DFT results

With r2SCAN, we obtain for amorphous In–Si mixed oxide, In:Si = 5:1 in at.% (remark: a learned potential made the glass; not checked against measurements) a percentage of In atoms with coordination number 4 of 2 %, a percentage of In atoms with coordination number 5 of 39 %, a percentage of In atoms with coordination number 6 of 57 % and a percentage of In atoms with coordination number 7 of 2 %.
With LDA on r2SCAN+rVV10 geometries, we obtain for an isolated slab with 5 metal-atom layers built from bulk P42/nmc Hf<sub>0.5</sub>Zr<sub>0.5</sub>O<sub>2</sub> in the (101) orientation (3.6 x 3.6 x 5.2 Å reference cell for hkl, interleaved Hf and Zr planes, top and bottom surfaces each with 2 H<sub>2</sub>O adsorbed per 45 Å² cell) (remark: the same calculation in r2SCAN+rVV10 missed its lab check; it may have no barrier to the lower form; only metastable) a surface energy γ (mean of both faces, relative to the crystal and free H2O at 0 K) of 0.3 J m-2 and a binding energy per adsorbed H<sub>2</sub>O relative to the pristine film (negative for favorable binding) of -1.677 eV.
Calculations on O<sub>2</sub> on the Sc/Si-terminated ScSi(010) surface (c < a < b setting) with optB88-vdW//rev-vdW-DF2 (remark: the same calculation in rev-vdW-DF2 missed its lab check; the program warned about an electronic state) yield an adsorption energy E<sub>ads</sub> (negative = bound) of -4.17 eV and an E<sub>f</sub> (vs. H<sub>2</sub>O(g), H<sub>2</sub>(g)) of 0.60 eV.
With transition-state theory on rev-vdW-DF2//r2SCAN+rVV10, we obtain for the reaction Ru(dmbd)(CO)3 → Ru(dmbd)(CO)2* + CO* (Ru(dmbd)(CO)3 = tricarbonyl(2,3-dimethylbutadiene)ruthenium) at a full inhibitor layer of acetylacetone (enol) (bound by Hacac → C5H7O2* + ½ H2; 3.4 per nm²), less one molecule per cell, on clean TiN(100) surface (1.78 nm² supercell, gas pressure 10 Pa) (remark: not checked against measurements; its electronic state is in doubt; the product can fall back, so it assumes a further step that takes 1 s; with estimated vibrations) a log₁₀ of the net reaction rate per surface site (s⁻¹) at 150 °C, side reactions ignored of -16.8, a log₁₀ of the net reaction rate per surface site (s⁻¹) at 250 °C, side reactions ignored of -16.5 and a log₁₀ of the net reaction rate per surface site (s⁻¹) at 350 °C, side reactions ignored of -16.5.
With PBEsol ΔSCF on HSE06 geometries, we obtain for an O atom (bonded to 2 Si at 1.60 Å with an angle of 162°; 3.2 Å from the defect's centre; 2.2 Å into the amorphous SiO2 from the interface) at a Si dangling bond (backed by three Si) with added F (charge 0; 0.1 Å into the Si from the interface) in a stack of SiO<sub>2</sub>-covered Si(001) (model #3) (remark: atoms' shifts narrowly missed their lab check; one small model of the interface) an E<sub>B</sub> − ⟨E<sub>B</sub>⟩ for O 1s (average taken inside the amorphous SiO<sub>2</sub> without the defect) of -0.18 eV, an O 1s core-level shift in the initial-state approximation, relative to the average for atoms inside the amorphous SiO<sub>2</sub> in the absence of the defect of -0.03 eV and an O 1s final-state shift, referenced to the mean peak position in the interior of the pristine amorphous SiO<sub>2</sub> of -0.15 eV.
With binary-encounter-Bethe (BEB) theory on Hartree-Fock orbitals with an ωB97M-V threshold, we obtain for gaseous CoI(CO)2 (name: dicarbonyliodocobalt) (remark: not checked against measurements; its ionization threshold is unsure; Hartree-Fock's electronic state may differ from DFT's) a total EI cross section (10 eV) of 0.332 Å², a total EI cross section (12 eV) of 1.52 Å², a total EI cross section (15 eV) of 3.22 Å², a total EI cross section (20 eV) of 5.51 Å², a total EI cross section (30 eV) of 9.11 Å² and a total EI cross section (50 eV) of 12.0 Å².
With r2SCAN, we obtain for an O atom (bonded to 1 In and 2 Ga; 3.96 Å from the defect) at interstitial H (charge -1; as a hydroxyl; nearest metals In at 2.5 Å, In at 2.6 Å, In at 2.6 Å, Ga at 2.9 Å and In at 3.0 Å) in amorphous phase of In-Ga-Zn-O with 1:2:1 cation stoichiometry (remark: such values missed their lab check; a learned potential made the glass; it may ionize in a larger cell; metals trap two of the electrons, and in HSE06 such forms are almost never as stable as charge +1; includes a lasting rearrangement of the glass) an electric quadrupole coupling constant C_Q of the O-17 nucleus of 4.50 MHz and a η<sub>Q</sub> of 0.40.
Calculations on a free-standing (100) film of 8 cation layers cut from tetragonal (P42/nmc) ZrO2 (indexed on a 3.6 × 3.6 × 5.2 Å cell, with 1 HCl taken up on each face per 37 Å² cell) with r2SCAN+rVV10 (remark: not checked against measurements) yield a cation sublattice layer spacing L1–L2 (L1 at the surface, both faces averaged) of 1.468 Å, a cation sublattice layer spacing L2–L3 (L1 at the surface, both faces averaged) of 2.036 Å, a cation sublattice layer spacing L3–L4 (L1 at the surface, both faces averaged) of 1.659 Å and a cation sublattice layer spacing L4–L5 (L1 at the surface, both faces averaged) of 1.931 Å.